We ran r2SCAN meta-GGA on tetragonal Li-Rh-Bi compound LiRhBi (space group P4/nmm) and found that its average volume per atom is 19 Å^3/atom.
We ran r2SCAN meta-GGA on orthorhombic BaGeO₉Si₃ (space group Ama2) and found that its K0 is 140 GPa.
When rock-salt LaTe (space group Fm3̄m) is calculated with r2SCAN+rVV10, the γ (most stable face and termination) is 0.58 J m-2 and the work function of the most stable termination of the lowest-energy surface is 3.00 eV.
We ran r2SCAN meta-GGA on the (101) surface of orthorhombic Er-Fe-Ir compound ErFeIr (space group Imma) and found that its energy of oxygen adsorption with the regularized-restored SCAN (r²SCAN) functional is -1.94 eV, its energy of nitrogen adsorption with the regularized-restored SCAN (r²SCAN) functional is -0.89 eV and its r2SCAN adsorption energy of N relative to that of O is 1.046 eV.
We ran r2SCAN meta-GGA on the (111) surface of fcc Sn and found that its surface energy σ is 0.3 J m-2. When Sn (I41/amd) is measured, the mean surface energy is 0.68 J/m² (solid at melting point).
We ran r2SCAN meta-GGA on triclinic In₁₂RhV₃O₂₈ (indium rhodium vanadium oxide) (space group P1) and found that its theoretical E_gap is 0.2 eV.
We ran r2SCAN meta-GGA on tetragonal HoCo₂Si₂ (holmium cobalt silicide) (space group I4/mmm) (remark: 4f moments left out) and found that its net magnetic moment μ is 0.0 μ_B/atom.
When ScMg5 (space group Cmmm) is calculated with r2SCAN meta-GGA, the G-modulus is 19 GPa and the elastic modulus is 51 GPa.
When the (112̄6) surface of rhombohedral Ca-Cu-Al compound Ca₃Cu₂Al₇ (space group R3̄m) is calculated with r2SCAN meta-GGA, the electron work function is 3.5 eV.
We ran r2SCAN meta-GGA on tetragonal Y₂Pt₄AlSi₃ (yttrium platinum aluminum silicide) (space group P4̄m2) and found that its net magnetic moment μ is 0.0 μ_B/atom.
When trigonal Bi₄SnS₇ (bismuth tin sulfide) (space group P3̄m1) is calculated with HSE06+D3, the net magnetic moment μ is 0.0 μ_B/atom.
We ran r2SCAN+rVV10 on Bi2WO6 (space group Aea2) and found that its self-trapped hole level depth is 1.07 eV and its self-trapping energy for holes is 0.355 eV.
When tetragonal ordered Ga₀.₅Al₀.₅P (space group P4̄m2) is calculated with r2SCAN meta-GGA, the net magnetic moment μ is 0.0 μ_B/atom.
We ran PET-MAD, on structures that it relaxed and DFT didn't on the (102) surface of permingeatite (Cu₃SbSe₄) (remark: on (102), O next to Cu, H to Se) and found that its energy barrier for dissociating gaseous H₂O on the surface from a machine learning force field (MLFF), with structures optimised by the same model is 1.19 eV, its dissociation barrier of adsorbed H₂O (MLIP, on MLIP-relaxed structures) is 1.65 eV, its transition-state energy for H₂O dissociation (MLIP energies and geometries) is 1.19 eV and its MLIP energy of adjacent coadsorbed H₂O fragments (MLIP-relaxed structures) is 0.99 eV.
We ran r2SCAN meta-GGA on tetragonal La₄Sn₂Sb (lanthanum tin antimonide) (space group I4̄2d) and found that its G-modulus is 27 GPa and its elastic modulus is 69 GPa.
We ran r2SCAN meta-GGA on the (221) surface of Fe5Ga3 (space group Cmmm) and found that its energy of fluorine adsorption with the regularized-restored SCAN (r²SCAN) functional is -1.127 eV.
We ran DD-r2SCANH with spin-orbit coupling on monoclinic Ca₃O₆Te (space group P2₁/c) and found that its theoretical E_gap is 7.1 eV.
We ran r2SCAN+rVV10 on monoclinic InSb₂Se₃ (space group C2/m) and found that its G-modulus is 8 GPa and its elastic modulus is 21 GPa.
We ran B3LYP on monoclinic Ba₇GaTa₁₆O₄₈ (barium gallium tantalum oxide) (space group Cm) and found that its ΔHf is -3.2 eV per atom.
We ran r2SCAN meta-GGA on a dilute solid solution of rhodium in trigonal Hf₆C (hafnium carbide) (space group P3̄1m) and found that its solution energy of Rh is 0.28 eV, its solution energy of Rh at the solubility limit is 2.19 eV and its Rh solute misfit volume ΔV is -10.1 Å^3.
We ran HSE06, as a correction to r2SCAN+rVV10 on the (101̄4) surface of rhombohedral MgTiN₂ (magnesium titanium nitride) (space group R3̄m) and found that its ionisation energy (IE) of the most stable crystal face calculated with HSE06 is 4.55 eV and its HSE06 electron affinity is 3.27 eV.
We ran DD-r2SCANH on rhombohedral C₃N₆Sc₂ (space group R3̄c) and found that its theoretical E_gap is 5.5 eV.
We ran RPBE on the (210) surface of orthorhombic TiPtSi (titanium platinum silicide) (space group Pnma) (slab: large) and found that its RPBE-calculated fluorine adsorption energy ΔE_F* is -1.515 eV.
When trigonal Sr₃MnTi₂O₉ (strontium manganese titanium oxide) (space group P3̄m1) is calculated with r2SCAN+U, the G-modulus is 124 GPa and the elastic modulus is 305 GPa.
We ran r2SCAN+rVV10 on Li2HgSiSe4 (space group I-42m) and found that its ΔHf is -0.8 eV per atom.
When interstitial N in HfZr4C5 (space group I4/mmm) is calculated with r2SCAN meta-GGA, the Δμ_tot of the cell upon incorporation of a single N atom is 0.00 Bohr magnetons.
When the (103) surface of ScCu2Si2 (space group I4/mmm) is calculated with RPBE, the DFT-RPBE adsorption energy Ead of molecularly adsorbed N₂ is -0.13 eV.
When triclinic La₁₇YBi₆O₃₆ (lanthanum yttrium bismuth oxide) (space group P1) is calculated with r2SCANh, the net magnetic moment μ is 0.0 μ_B/atom.
We ran the study of adsorption in BEEF-vdW (on RPBE's structures) on the (0001) surface of rhombohedral Nb-Ni compound Nb₇Ni₆ (space group R3̄m) and found that its σ_BEEF-vdW(ΔE_ads(H)) is 0.08 eV, its standard deviation σ_BEEF of the binding energy of adsorbed OH is 0.20 eV and its BEEF-vdW ensemble uncertainty in the adsorption energy difference between H and OH is 0.14 eV.
When monoclinic AsCdPSi (space group Cc) is calculated with G₀W₀@r2SCAN, the theoretical Eg^G₀W₀ is 1.92 eV.
When cubic perovskite CdCsF₃ (space group Pm3̄m) is calculated with r2SCAN meta-GGA, the crystal density is 5.60 g/cm3, the ΔE vs. competing phases is -16 meV/atom and the cohesive energy (E_coh) is 3.61 eV per atom. Measurements on it find a density of 5.639 g/cm³ (perovskite (cubic), 298 K, X-ray).
We ran DFT (PBEsol) on tetragonal BHf₅N₄ (space group I4/m) and found that its crystal density is 13.47 g/cm3, its ΔE vs. competing phases is 14 meV/atom and its DOS(EF) is 0.24 per eV per atom.